Calculated properties

Calculations on a periodic (101) heterostructure of rutile-structured TiO₂ and SnO₂ (Pc phase at zero stress, repeating sequence of 1 and 3 cation layers, referred to the undistorted rutile axes) with DFT-PBEsol (remark: not checked against measurements; undoped rutile TiO2 comes out much too soft) yield a mean polar displacement of Ti along a of 0.147 Å, a mean polar displacement of Ti along b of 0.000 Å, a mean polar displacement of Ti along c of 0.067 Å and an ionic polarization from formal charges of 7.5 μC/cm².
With DFT-PBEsol, we obtain for anatase TiO2 with 1 Y for Ti and 1 interstitial Li in 16 formula units (lowest arrangement found, stress-free, space group P1, the ideal anatase cell's axes a ≤ b) (remark: not checked against measurements; includes local shifts around the defects) a mean polar displacement of Ti along a of 0.012 Å, a mean polar displacement of Ti along b of 0.010 Å and a mean polar displacement of Ti along c of 0.000 Å.
With DFT-PBEsol, we obtain for rutile TiO2 with 1 Nd for Ti and 1 Ta for Ti in 16 formula units (lowest arrangement found, stress-free, space group Cm, the ideal rutile cell's axes a ≤ b) (remark: not checked against measurements; the rutile cell is partly reconstructed; the rutile cell can't hold a distortion that may lower it; undoped rutile TiO2 comes out much too soft; includes local shifts around the defects) a mean polar displacement of Ti along a of 0.012 Å, a mean polar displacement of Ti along b of 0.012 Å and a mean polar displacement of Ti along c of 0.081 Å.
Calculations on perovskite SrTiO₃ with 4 Sr replaced by Ca and 4 Ti by Zr in a supercell of 8 formula units (one SQS supercell relaxed to zero stress, P1 symmetry, pseudocubic a ≤ b ≤ c) with r2SCAN+rVV10 (remark: not checked against measurements; the perovskite cell's tilts and polarity may come from its cation order; omits the quantum motion that keeps real SrTiO3 non-polar; includes local shifts around the defects) yield a mean polar displacement of Ti along a of 0.017 Å, a mean polar displacement of Ti along b of 0.045 Å and a mean polar displacement of Ti along c of 0.039 Å.
With DFT-PBEsol, we obtain for a rutile TiO₂ supercell (16 formula units) with 1 Ga and 1 Sb substituting for Ti atoms (most stable configuration found, relaxed to zero stress, Fmm2, undistorted rutile cell axes a ≤ b) (remark: not checked against measurements; its symmetry isn't settled; undoped rutile TiO2 comes out much too soft; includes local shifts around the defects) a mean polar displacement of Ti along a of 0.000 Å, a mean polar displacement of Ti along b of 0.000 Å and a mean polar displacement of Ti along c of 0.014 Å.
Calculations on anatase-phase TiO₂ with 1 Nd substituted for Ti and 1 H inserted interstitially in a cell of 16 formula units (most favorable arrangement found, cell and ions relaxed, space group Pm, axes referred to ideal anatase, a ≤ b) with DFT (LDA) (remark: not checked against measurements; includes local shifts around the defects) yield a mean polar displacement of Ti along a of 0.008 Å, a mean polar displacement of Ti along b of 0.000 Å, a mean polar displacement of Ti along c of 0.022 Å and an ionic polarization from formal charges of 5.3 μC/cm².
With r2SCAN+rVV10, we obtain for Ti-site co-substituted BaTiO₃ perovskite (1 Zn + 2 Nb, 8-f.u. cell) (minimum-energy configuration among those sampled, fully optimized, Cm symmetry, a ≤ b ≤ c in pseudocubic notation) (remark: not checked against measurements; includes local shifts around the defects) a mean polar displacement of Ti along a of 0.067 Å, a mean polar displacement of Ti along b of 0.116 Å and a mean polar displacement of Ti along c of 0.116 Å.
Calculations on perovskite CaTiO3 with 1 Zn for Ti and 1 O vacancy in 8 formula units (lowest arrangement found, stress-free, space group P1, pseudocubic axes a ≤ b ≤ c) with DFT-PBEsol (remark: not checked against measurements; includes local shifts around the defects) yield a mean polar displacement of Ti along a of 0.005 Å, a mean polar displacement of Ti along b of 0.008 Å and a mean polar displacement of Ti along c of 0.049 Å.